Simulation summary

| compound | symmetry | case | theory | remark | result |
|---|---|---|---|---|---|
| an extra Au atom in amorphous TaN | - | relaxed from the largest voids, mean over sites | RPBE on r2SCAN geometries | the same calculation in r2SCAN missed its lab check; a learned potential made the glass; a lower path may be missing; single hops understate the barrier to diffusion | barrier of the easiest single hop 2.84 eV; solution energy at the easiest hop's saddle (against bulk Au) 3.73 eV |
| surface reaction Ir(CH2CHCH)_ad → Ir_ad + CH2CHCH_ad on IrSi(011) (Si-terminated, b < a < c axis convention) | - | - | harmonic transition-state theory on rev-vdW-DF2 | this method missed its lab check on barriers; the surface itself rearranges | log10 of the forward rate constant in s⁻¹ (200 °C) 0.5; log10 of the forward rate constant in s⁻¹ (300 °C) 2.7; log10 of the forward rate constant in s⁻¹ (400 °C) 4.2; log10 of the backward rate constant in s⁻¹ (300 °C, per site at unit coverages) 5.7 |
| M-phase (P21/c) Hf0.5Zr0.5O2 (111) film with 5 layers of metal ions and vacuum on both sides | - | 3 HCl adsorbed on each side of the slab per 49 Å² cell, alternating Hf and Zr cation planes | r2SCAN on r2SCAN+rVV10 geometries | not checked against measurements; sensitive to the arrangement of H | magnitude of the difference between its faces' vacuum levels 0.86 eV |
| Mo(CH3NCH2)(N(CH3)2)3 adsorbed on Mo(110) precovered with 9.1 C per nm² | - | 1.75 nm² cell | rev-vdW-DF2 | the surface itself rearranges; the layer has a lower arrangement that the search missed; may include a further rebuilding of the surface | net Bader charge on the adsorbate 0.22 e; work function change on adsorption -1.46 eV; highest harmonic wavenumber of the adsorbate 3085 cm-1 |
| isolated neutral O–Sb diatomic system | - | lowest state found, referenced to the free atoms | scalar-relativistic r2SCAN | not checked against measurements | interaction energy (0.5 Å apart) 834.3 eV; interaction energy (0.6 Å apart) 468.8 eV; interaction energy (0.7 Å apart) 276.8 eV; interaction energy (0.8 Å apart) 170.9 eV; interaction energy (0.9 Å apart) 108.3 eV; interaction energy (1 Å apart) 67.83 eV |
| gas-phase reaction Si(nPr)Cl3 → SiHCl3 + propene | - | - | transition-state theory on ωB97M-V//PBE0-D3(BJ) | not checked against measurements | log10 of the high-pressure rate constant in s⁻¹ (200 °C) -22.2; log10 of the high-pressure rate constant in s⁻¹ (300 °C) -16.0; log10 of the high-pressure rate constant in s⁻¹ (400 °C) -11.6 |
| gaseous GeHF2 | - | name: difluorogermyl radical | r2SCAN-D4//ωB97X-D3(BJ) | not checked against measurements | vertical ionization energy 10.24 eV; adiabatic ionization energy 9.09 eV; vertical electron affinity 1.82 eV; adiabatic electron affinity 2.50 eV; anion vertical detachment energy 2.92 eV |
| splitting of chemisorbed SiHF3 into adsorbed SiF3 and a hydrogen adatom on Si-terminated WSi2(112) with the tetragonal structure | - | - | optB88-vdW//rev-vdW-DF2 | not checked against measurements | reaction energy (each species adsorbed separately) -1.07 eV |
| hydrogenated amorphous silicon nitride (SiN:H) with 20% H (modelled as Si44N62H26) | - | reaction Si-N + CH3OH → Si-OCH3 + H-N of one molecule with one Si-N bond, at one 1.74 Å bond picked as typical, with the attacked Si bonded to 1 H and 3 N, and the leaving N to 3 Si at angles of 111° and 126° to the bond | r2SCAN+rVV10 | the glass is a bond-switching model | zero-point correction to the energy of the molecule beside the bond before it reacts (relative to the free gas and the empty glass) 0.15 eV |
| interstitial F at the coincidence interface of C54 TiSi2(001) with two sheets of graphene | - | most stable interstitial site, one solute atom per 0.59 nm², matched at 1:4 surface cells, rotated by 0.1°, graphene strained by -2.8% and -3.4%, with a the shortest axis and c the longest | r2SCAN+rVV10 | not checked against measurements; an idealized interface, with no sites tried inside the graphene | segregation energy from an interstitial site in bulk TiSi2 (negative if bound) -3.63 eV |
| the reaction Al(acac)Cl* → Al(acac)* + Cl* on Al/Rh-terminated RhAl(110) | - | acac: acetylacetonate | r2SCAN+rVV10//rev-vdW-DF2 | the same calculation in rev-vdW-DF2 missed its lab check | activation barrier from the adsorbed reactant 0.52 eV |
| OH on β-Mo2N(001) with both Mo and N atoms in the terminating layer | - | - | optB88-vdW//rev-vdW-DF2 | the same calculation in rev-vdW-DF2 missed its lab check | formation energy (against H2O(g) and H2(g)) -1.07 eV |
| In-Ga-Zn oxide (amorphous, 1:3:2 metal atomic ratio) | - | O atom (neighbours Ga at 1.84 Å (which has 4 O), Ga at 1.88 Å (3 O), Zn at 2.03 Å (4 O), Zn at 2.37 Å (5 O); 2.85 Å from the defect) at an O vacancy (charge +1; the missing O was bonded to 1 In, 1 Ga and 2 Zn; nearest metals Ga at 1.6 Å, Zn at 1.8 Å, In at 2.6 Å, Zn at 2.8 Å and Ga at 3.4 Å) | r²SCAN | a learned potential made the glass; this form is never the stable one in HSE06 | net s spin on the atom (in its PAW sphere) 0.006 electrons; net p spin on the atom (in its PAW sphere) 0.054 electrons |
| freestanding AlN thin film with (0001) orientation and 6 cation layers derived from the wurtzite structure (P63mc) | - | 2×2 slab, Cl⁻ on the positive side and H⁺ on the negative side, each at a coverage of 2 per 33 Å² | r2SCAN+rVV10 | not checked against measurements; includes the effect of the field from its faces' net charge | excess stress per face along the cell's 6.20 Å edge (positive if tensile) -3.78 N/m; excess stress per face perpendicular to the cell's 6.20 Å edge (positive if tensile) -4.64 N/m; magnitude of the shear excess stress per face along the cell's 6.20 Å edge 0.03 N/m |
| one iron atom on an unsupported, defect-free monolayer of 1H-TaS2 | - | - | r2SCAN+rVV10 on rev-vdW-DF2 geometries | this method missed its lab check; noisy, as this method makes the sheet falsely magnetic | binding energy (at its deepest site, against the free atom, positive if bound) 3.96 eV; energy relative to the free atom (at the transition state for passing through) -1.11 eV |
| Al substituting for Sc at the Al3Sc(111)/N-terminated WC-type TaN(0001) coincidence interface | - | 0.87 nm² per antisite atom, 1:4 surface unit cells, rotation angle 0°, misfit strains of -1.6% and -1.6% taken up by TaN | r²SCAN | not checked against measurements; an idealized interface, with no sites tried inside the TaN; the conductor would break within itself first; the fracture surfaces are metastable | free-surface segregation energy from a substitutional site in bulk Al3Sc (negative if bound) (antisite atom on the Al3Sc fracture surface) -0.89 eV |
| gas-phase electron-impact dissociative ionization SbClBr2 + e⁻ → Br⁺ + SbClBr + 2e⁻ | - | - | PBE0-D3(BJ)//ωB97X-D3(BJ) | not checked against measurements | thermochemical threshold energy at 0 K 14.55 eV |
| α-Al2O3 | R-3c, No. 167 | H_i-Mg_Al pair, lowest-energy configuration for each charge state | r²SCAN | not checked against measurements | relaxation volume (charge +2, Fermi level at the valence band top) 9.7 Å³; relaxation volume (charge +2, Fermi level at the conduction band bottom) 25.6 Å³ |
| LaRhAs | I41md, No. 109 | r2SCAN-relaxed structure | LAK + Boltzmann transport with a constant mean free path | not checked against measurements | transverse orbital magnetoresistance Δρ/ρ (averaged over three axes, with field times mean free path at 100 T nm) 1.4 %; transverse orbital magnetoresistance Δρ/ρ (averaged over three axes, with field times mean free path at 1000 T nm) 40 %; longitudinal orbital magnetoresistance Δρ/ρ (averaged over three axes, with field times mean free path at 100 T nm) 0.39 %; longitudinal orbital magnetoresistance Δρ/ρ (averaged over three axes, with field times mean free path at 1000 T nm) 10 % |
| (101) face of α-cristobalite (SiO2) bearing 4.9 single silanol groups per square nanometer | - | reaction O-H* + SiMe3(NMe2) → O-SiMe3* + HNMe2 (SiMe3(NMe2) = (dimethylamino)trimethylsilane), simulation cell cross-section 1.63 nm² | optB88-vdW//r2SCAN+rVV10 | r2SCAN+rVV10 missed its lab check on barriers | activation barrier (from the adsorbed state) 0.59 eV; transition-state energy (relative to the separated reactants) -0.59 eV |
| the transition state of the gas-phase abstraction IrCl3 + H → IrCl2 + HCl | - | quartet path | ωB97X-D3(BJ) | - | Ir-Cl distance (breaking bond) 2.42 Å; Ir-Cl Mayer bond order (breaking bond) 0.68; H-Cl distance (forming bond) 1.69 Å; H-Cl Mayer bond order (forming bond) 0.36 |
| isolated neutral Co–Re diatomic system | - | lowest electronic state found, classical scattering, repulsive part of the potential, Re projectile on a stationary Co target, lab-frame energy | scalar-relativistic r2SCAN | not checked against measurements | nuclear stopping cross section (at 416 eV) 597 eV Å²; nuclear stopping cross section (at 1248 eV) 1200 eV Å²; nuclear stopping cross section (at 4160 eV) 2360 eV Å²; nuclear stopping cross section (at 12479 eV) 3980 eV Å² |
| In-Ga-Zn oxide (amorphous, 3:1:2 metal atomic ratio) | - | O atom (bonded to 2 In, 1 Ga and 1 Zn at 1.91 to 2.28 Å), quenched sample no. 3, free of defects | HSE06 on r2SCAN geometries | such values missed their lab check; a learned potential made the glass | quadrupole coupling C_Q of ¹⁷O 1.27 MHz |
| amorphous SiOCN with 11 at.% H (Si40O40N18C10H14 model) | - | reaction Si-N + NH3 → Si-NH2 + H-N of one molecule with one Si-N bond, attack on one representative Si center with 1 O, 2 N and 1 C neighbors, breaking its 1.77 Å bond to the N that bridges 3 Si at 107° and 122° to that bond | rev-vdW-DF2 on r2SCAN+rVV10 geometries | barely checked against measurements; the glass is a bond-switching model; other bonds change too; probably about 0.2 eV too low, to judge by coupled cluster on molecules; includes the molecule's move from another atom, where it may react more easily; leaves out any barrier to the bond's final parting | activation barrier (from the molecule's lowest state beside the bond) 1.92 eV |
| Al(CH3CH(CH2)CH3)3 adsorbed on Al/Co-terminated CoAl(110) | - | - | RPBE//rev-vdW-DF2 | the same calculation in rev-vdW-DF2 missed its lab check; some starts fell apart, so it may be short-lived | adsorption energy (negative if bound) 0.48 eV; formation energy (against Al(s), CH4(g) and H2(g)) 10.13 eV |
| monoclinic HfO2 | P21/c, No. 14 | O_i center, total magnetization (μB): 1 for q = -1, 0 for q = -2 | HSE | one charge is never the lowest (negative U); such energies were too low in their lab check | vertical emission energy if radiative (electron capture at charge -1) 1.69 eV; vertical photoionization energy (electron release from charge -2) 5.16 eV |
| F on O's site in a stack of monoclinic HfO2(010) between Pt(111) electrodes | - | 2.4 Å from the electrode's outer plane at interface 1, at a site bonded to 2 Hf + 1 Pt, 9.4×10¹³ per cm² | LAK | one site in one model; run without spin; not checked against measurements | formation energy at the electrode's Fermi level (against F2 molecules and O2 molecules) -1.29 eV |
| clean 2×1-reconstructed Si(001) surface | - | gain peak (mostly the antisymmetric C-H stretch of CH3 bonded to Si) in the infrared difference spectrum (after less before, reacting groups only, field normal to the surface, 20 cm-1 line width) of the step SiH3CH3(g) → SiH2CH3* + H* (at the two atoms of one dimer (bare Si and bare Si)), supercell cross-section 2.4 nm² | r2SCAN+rVV10 | not checked against measurements; this method's intensities are noisy on Si and Ge, and weak ones by twofold or more; the product may have lower forms | infrared intensity gained (per cell, as that of one line of the same height) 4.4 km/mol |
| gas-phase dissociative electron attachment e⁻ + Ru(Me-amd) → Ru + Me-amd⁻ | - | Me-amd: N,N'-dimethylacetamidinato | r2SCAN-D4//ωB97X-D3(BJ) | not checked against measurements; a ground state's spin is unsure; an atom's spin-orbit lowering may be too small | thermochemical threshold energy at 0 K 1.14 eV |
| wurtzite AlN with Zn on 16.7% of the cation sites and Ti on 16.7% of the cation sites | - | (0001) film at +1% biaxial strain, one quasi-random Al32Zn8Ti8N48 cell, single domain | DFT-LDA | not checked against measurements | piezoelectric constant e33 2.15 C/m²; piezoelectric constant e31 -0.56 C/m²; piezoelectric constant e15 -0.22 C/m²; piezoelectric constant e31,f of a clamped film -1.64 C/m² |
| clean TiN(100) | - | reaction [C6H18NSi2]* + MoO2Cl2 → Cl* + [C6H18NSi2]MoO2Cl* at a full inhibitor layer of hexamethyldisilazane (bound by SiMe3(NHSiMe3) → Si2C6H18N* + ½ H2; 1.7 per nm²), A = 1.78 nm², P = 10 Pa | transition-state theory on optB88-vdW//r2SCAN+rVV10 | not checked against measurements; a lower path may exist; from a constrained structure, not a true saddle; its electronic state is in doubt; the top may be a constrained point on the way into the layer; with estimated vibrations | Arrhenius activation energy of the reaction from the adsorbed state (400 °C) 2.98 eV; log10 of the rate constant of the reaction from the adsorbed state in s⁻¹ (400 °C) -8.8; log10 of the reaction probability per collision (400 °C) -3.8 |
| antipolar orthorhombic (Pbca) HfO2 with Al on 6.25% of the cation sites and compensating vacancies on 1.56% of the O sites, with the dopants filling adjacent cation planes in turn, normal to the polar phase's c axis | - | σ = 0, Hf30Al2O63 supercell | GGA-PBEsol | not checked against measurements | energy relative to the polar Pca21 phase -5.0 meV per formula unit |